DFT results

formula	case	method	remark	result
N2H4* → 2 NH2* on F-precovered Ir(211) (12.8 F/nm²)	surface cell area 1.09 nm²	harmonic transition-state theory on rev-vdW-DF2	this method missed its lab check on clean surfaces' barriers; the layer rearranges into a higher form than its reference, and a lower one may exist	log10(k_f/s⁻¹) at 200 °C -0.5; log10(k_f/s⁻¹) at 300 °C 2.0; log10(k_f/s⁻¹) at 400 °C 3.8; log10 of the reverse rate coefficient in s⁻¹ per surface site at 300 °C, for unit coverages of the reacting species 1.5
the reaction CH3C(CH3)NCCH2* → CH3CCH3* + CH2CN* on Al/Cu-terminated η2-CuAl(001) (axes b < c < a)	-	harmonic transition-state theory on optB88-vdW//rev-vdW-DF2	the same calculation in rev-vdW-DF2 missed its lab check on barriers	log10(k_f/s⁻¹) at 200 °C 2.5; log10(k_f/s⁻¹) at 300 °C 4.3; log10(k_f/s⁻¹) at 400 °C 5.6; log10 of the reverse rate coefficient in s⁻¹ per surface site at 300 °C, for unit coverages of the reacting species 0.8
decomposition of surface-bound CH2C(CH)CH2 to surface-bound CH2CCH and CH2 on aluminum-terminated Ni2Al3(10-11)	-	harmonic transition-state theory on RPBE//rev-vdW-DF2	-	log10(k_f/s⁻¹) at 200 °C -4.5; log10(k_f/s⁻¹) at 300 °C -1.4; log10(k_f/s⁻¹) at 400 °C 0.8; log10 of the reverse rate coefficient in s⁻¹ per surface site at 300 °C, for unit coverages of the reacting species -3.4
reaction IrCl(CO)3* → Ir(CO)3* + Cl* on Si-terminated IrSi(011) (axes b < a < c) precovered with 3.8 N(CH3)2 per nm²	surface cell area 1.57 nm²	harmonic transition-state theory on optB88-vdW//rev-vdW-DF2	the same calculation in rev-vdW-DF2 missed its lab check on clean surfaces' barriers; it may split as it lands; may be too fast, as any rise to the separated fragments isn't counted	log10(k_f/s⁻¹) at 200 °C 11.4; log10(k_f/s⁻¹) at 300 °C 11.5; log10(k_f/s⁻¹) at 400 °C 11.6
reaction Mo(PF3)* → Mo* + PF3* on Si-terminated hexagonal MoSi2(10-11)	-	harmonic transition-state theory on optB88-vdW//rev-vdW-DF2	the same calculation in rev-vdW-DF2 missed its lab check on barriers; only an estimate, as no saddle converged	log10(k_f/s⁻¹) at 200 °C 1.9; log10(k_f/s⁻¹) at 300 °C 4.0; log10(k_f/s⁻¹) at 400 °C 5.4; log10 of the reverse rate coefficient in s⁻¹ per surface site at 300 °C, for unit coverages of the reacting species 5.9
the reaction N(CH3)2* → CH3NCH2* + H* on Co/Si-terminated CoSi2(110)	-	harmonic transition-state theory on r2SCAN+rVV10//rev-vdW-DF2	the same calculation in rev-vdW-DF2 missed its lab check on barriers	log10(k_f/s⁻¹) at 200 °C 1.8; log10(k_f/s⁻¹) at 300 °C 3.7; log10(k_f/s⁻¹) at 400 °C 5.0; log10 of the reverse rate coefficient in s⁻¹ per surface site at 300 °C, for unit coverages of the reacting species 4.5
elementary step *CH3CCH2 → *CH3CCH + *H on the Si/Ti-terminated (131) facet of TiSi2 (C54 structure, a < b < c)	-	harmonic transition-state theory on RPBE//rev-vdW-DF2	-	log10(k_f/s⁻¹) at 200 °C 11.5; log10(k_f/s⁻¹) at 300 °C 11.8; log10(k_f/s⁻¹) at 400 °C 12.0; log10 of the reverse rate coefficient in s⁻¹ per surface site at 300 °C, for unit coverages of the reacting species 8.4
elementary step cyclo[C(CHC)CH(O)CHCHCH]* + O* -> cyclo[C(CHC)CH(O)CHCCH]* + OH* on the Rh(100) surface	-	harmonic transition-state theory on RPBE//rev-vdW-DF2	-	200 °C forward rate constant per site at unit coverages, log10(k/s⁻¹) -1.5; 300 °C forward rate constant per site at unit coverages, log10(k/s⁻¹) 0.9; 400 °C forward rate constant per site at unit coverages, log10(k/s⁻¹) 2.7; log10 of the reverse rate coefficient in s⁻¹ per surface site at 300 °C, for unit coverages of the reacting species 5.0
the reaction CCCC(CF2)O* → CCCC(CF)O* + F* on Al/Cu-terminated θ-CuAl2(101)	-	harmonic transition-state theory on r2SCAN+rVV10//rev-vdW-DF2	the same calculation in rev-vdW-DF2 missed its lab check on barriers; the surface itself rearranges	log10(k_f/s⁻¹) at 200 °C 9.7; log10(k_f/s⁻¹) at 300 °C 10.2; log10(k_f/s⁻¹) at 400 °C 10.5; log10 of the reverse rate coefficient in s⁻¹ per surface site at 300 °C, for unit coverages of the reacting species -3.3
CH3CH(CH3)OH* → CH3CH(CH2)OH* + H* on Ru(0001) precovered with 0.6 cymene nm⁻²	1.59 nm² cell, cymene: p-cymene	harmonic transition-state theory on rev-vdW-DF2	this method missed its lab check on clean surfaces' barriers; may be too fast, as any rise to the separated fragments isn't counted	log10(k_f/s⁻¹) at 200 °C 6.2; log10(k_f/s⁻¹) at 300 °C 7.3; log10(k_f/s⁻¹) at 400 °C 8.0
reaction Sc(CH3)Cp2* + H* → ScCp2* + CH4* on Al/Sc-terminated Al3Sc(111)	-	harmonic transition-state theory on rev-vdW-DF2	this method missed its lab check on barriers; an adsorbate's ring lies on the surface, and has nearly left its metal; the barrier may be far too high, as the path may not begin at the reactant's lowest pose	200 °C forward rate constant per site at unit coverages, log10(k/s⁻¹) -1.0; 300 °C forward rate constant per site at unit coverages, log10(k/s⁻¹) 1.7; 400 °C forward rate constant per site at unit coverages, log10(k/s⁻¹) 3.6
the reaction CH3CH2I* → C2H5* + I* on Mo(110) precovered with 2.9 (CH3)3CN per nm²	1.75 nm² cell	harmonic transition-state theory on RPBE//rev-vdW-DF2	the reactant is unbound in this method, so this means little	log10(k_f/s⁻¹) at 200 °C 6.1; log10(k_f/s⁻¹) at 300 °C 7.3; log10(k_f/s⁻¹) at 400 °C 8.0
the reaction Ru(acac)2(CO)2* → Ru(acac)(CO)2* + acac* on Al-terminated RuAl(100)	acac: acetylacetonate	harmonic transition-state theory on rev-vdW-DF2	this method missed its lab check on barriers; the barrier may be far too high, as the path may not begin at the reactant's lowest pose	log10(k_f/s⁻¹) at 200 °C 3.3; log10(k_f/s⁻¹) at 300 °C 5.1; log10(k_f/s⁻¹) at 400 °C 6.3
*HfCl → *Hf + *Cl on the mixed Hf/N-terminated HfN(100) surface	-	harmonic transition-state theory on rev-vdW-DF2	this method missed its lab check on barriers	log10(k_f/s⁻¹) at 200 °C 4.3; log10(k_f/s⁻¹) at 300 °C 5.8; log10(k_f/s⁻¹) at 400 °C 6.8; log10 of the reverse rate coefficient in s⁻¹ per surface site at 300 °C, for unit coverages of the reacting species 10.5
surface reaction SiH3Cl* → SiH3* + Cl* on silicon-terminated NiSi2(111) precovered with 7.8 CO/nm²	surface cell area 1.15 nm²	harmonic transition-state theory on r2SCAN+rVV10//rev-vdW-DF2	the same calculation in rev-vdW-DF2 missed its lab check on clean surfaces' barriers; the surface itself rearranges; the layer rearranges into a lower form than its reference; an adsorbed state may be short-lived; the layer has a lower arrangement that the search missed; counts from the reactant's rearranged layer; the top may be too high, as its layer is in a higher form than the reactant's; the layer is metastable	log10(k_f/s⁻¹) at 200 °C -2.2; log10(k_f/s⁻¹) at 300 °C 0.2; log10(k_f/s⁻¹) at 400 °C 1.9
the reaction AlCl3* → AlCl2* + Cl* on Al/Ni-terminated NiAl(110) precovered with 1.2 iPr-dad per nm²	1.64 nm² cell, iPr-dad: 1,4-diisopropyl-1,4-diazabutadiene	harmonic transition-state theory on RPBE//rev-vdW-DF2	may be too fast, as any rise to the separated fragments isn't counted	log10(k_f/s⁻¹) at 200 °C 9.7; log10(k_f/s⁻¹) at 300 °C 10.3; log10(k_f/s⁻¹) at 400 °C 10.7; log10 of the reactive sticking coefficient at 300 °C, neglecting site blocking by the layer -1.2